DFT results

compound, space group, case, theory, remark, result
Ni3CuAl2, P4/mmm, -, DFT (PBEsol), -, "Drude plasma energy (mean over directions) 5.697 eV; Drude plasma energy (in the basal plane) 6.213 eV; Drude plasma energy (along c) 4.489 eV; resistivity times mean free path, ρλ (mean over directions) 8.272 10⁻¹⁶ Ω m²; resistivity times mean free path, ρλ (in the basal plane) 7.485 10⁻¹⁶ Ω m²; resistivity times mean free path, ρλ (along c) 10.48 10⁻¹⁶ Ω m²"
LaCoAl, C2/m, -, DFT (PBEsol), doubtful, Drude plasma energy (mean over directions) 2.961 eV
AlB2-type ZrB₂, -, [0001]–[11̄00] shear strain: +1.5%, DFT (PBEsol), doubtful, Drude plasma energy (mean over directions) 4.486 eV
CaScRh₂, P4/mmm, -, DFT (r2SCAN), -, "Drude plasma energy (mean over directions) 5.817 eV; Drude plasma energy (in the basal plane) 5.959 eV; Drude plasma energy (along c) 5.523 eV; resistivity times mean free path, ρλ (mean over directions) 12.41 10⁻¹⁶ Ω m²; resistivity times mean free path, ρλ (in the basal plane) 11.81 10⁻¹⁶ Ω m²; resistivity times mean free path, ρλ (along c) 13.79 10⁻¹⁶ Ω m²"